Calculated properties

## Cd2BrCl3 (Fmm2)
GGA-PBE results
remark: doubtful: it includes the strain energy of another functional's geometry
energy relative to the composition-weighted average of CdCl2 and CdBr2 in their P-4m2 forms: -0.380 meV atom⁻¹